[transition-state theory on optB88-vdW//r2SCAN+rVV10] amorphous Si3N4 surface with 4.3 NH2 nm⁻² and 4.3 NH nm⁻², reaction N-H* + Ru(tmm)(CO)3 → N-Ru(CO)3(tmm·H)* (Ru(tmm)(CO)3 = tricarbonyl(trimethylenemethane)ruthenium) at a full inhibitor layer of acetylacetone (enol) (bound by Hacac + NH2* → C5H7O2* + NH3; 3.4 per nm²), in-plane cell area 1.16 nm², pressure of the gas 10 Pa (remark: not checked against measurements; from a constrained structure, not a true saddle; its edge-sharing tetrahedra may be unusually reactive; one patch of a glass that a learned potential made; the slab has a lower form; with estimated vibrations): log10 of the rate constant of the reaction from the adsorbed state in s⁻¹ (250 °C) = -25.1
[r²SCAN] a-In–Ga–Zn–O with cation ratio In:Ga:Zn = 5:1:3, O atom (bonded to 3 In; 3.99 Å from the defect) at an O vacancy holding two H (charge +2; as one H on metal and a hydroxyl; the missing O was bonded to 3 In and 1 Zn; nearest metals In at 2.0 Å, In at 2.5 Å, In at 2.6 Å, Zn at 2.6 Å and In at 3.6 Å) (remark: such values missed their lab check; a learned potential made the glass): quadrupole coupling C_Q of ¹⁷O = 3.69 MHz, field-gradient asymmetry η = 0.47
[PBEsol on r2SCAN+rVV10 geometries] vacuum-separated HfO2 (-101) slab containing 8 cation layers and constructed from the monoclinic structure (space group P21/c), 5 H2O adsorbed on each surface per 35 Å² cell (remark: not checked against measurements; some molecules are loosely bound and turn easily; sensitive to the arrangement of H): magnitude of the difference between its faces' vacuum levels = 0.14 eV
[ωB97M-V//ωB97X-D3(BJ)] gas-phase dissociative ionization e⁻ + CuCp(NH3) → Cu(NH3) + Cp⁺ + 2 e⁻ (remark: not checked against measurements): thermochemical threshold energy at 0 K = 11.59 eV
[PBEsol] Σ19 [1-10](331) symmetric tilt boundary in CsCl-type RhAl (remark: not checked against measurements): work of separation = 3.02 J/m²
[r2SCAN+rVV10//rev-vdW-DF2] H-transfer step from adsorbed CH2CCHCCH to the Mo(321) surface, CH2CCHCCH* → CHCCHCCH* + H* (remark: the same calculation in rev-vdW-DF2 missed its lab check): activation barrier from the adsorbed reactant = 0.35 eV, energy of the transition state relative to the gas-phase reactant = -6.06 eV
[LDA] ZnO in the flat-layer P6_3/mmc-type hexagonal structure (planarity imposed), with Li on 4.17% and In on 4.17% of cation sites, cell and ions relaxed to zero stress, single Zn44Li2In2O48 SQS cell (remark: the same calculation in HSE06 missed its lab check): theoretical band gap (counting any defect levels) = 0.87 eV
[HSE06] Na1 Sn5 (P-421m, no. 113), after r2SCAN structural relaxation: ballistic conductance per area (across the (001) plane) = 0.0309 ×10¹⁵ S/m², ballistic conductance per area (across the (100) plane) = 0.280 ×10¹⁵ S/m², ballistic conductance per area (across the (110) plane) = 0.326 ×10¹⁵ S/m², ballistic conductance per area (across the (101) plane) = 0.232 ×10¹⁵ S/m², ballistic conductance per area (across the (111) plane) = 0.294 ×10¹⁵ S/m²
[HSE06] wurtzite aluminum nitride, As-for-Al substitution, net charge +2 e: distance from As to N (the 4 nearest N) = 1.82 Å, stretching force constant between As and N (the 4 nearest N) = 14.9 eV/Å²
[RPBE//r2SCAN+rVV10] fluorinated wz-ZnO(10-10), 11.9 F nm⁻², reaction Zn* + 2 F* + C2H6(g) → Zn vacancy + ZnF(C2H5)(g) + HF(g) at a top Zn atom (originally bonded to 4 F and 1 O), surface unit cell of 1.34 nm² (remark: r2SCAN+rVV10 missed its lab check on which materials etch; the surface is metastable, as it has a lower form): overall reaction energy per atom removed = 2.08 eV
[LDA] wurtzite AlN with Ca on 8.33% of the cation sites and O on 8.33% of the anion sites, zero stress, single Al44Ca4N44O4 SQS, monodomain state (remark: not checked against measurements): elastic constant C11 = 348 GPa, elastic constant C12 = 145 GPa, elastic constant C13 = 116 GPa, elastic constant C33 = 305 GPa, elastic constant C44 = 102 GPa
[ωB97M-V//PBE0-D3(BJ)] gas-phase reaction Hf(NMe2)3(O2CH) → HfH(NMe2)3 + CO2 (remark: not checked against measurements): reaction enthalpy at 298 K = 178.4 kJ/mol, Gibbs energy of reaction at 298 K and 1 bar = 136 kJ/mol, Gibbs energy of reaction at 500 K and 1 bar = 105 kJ/mol, Gibbs energy of reaction at 700 K and 1 bar = 75 kJ/mol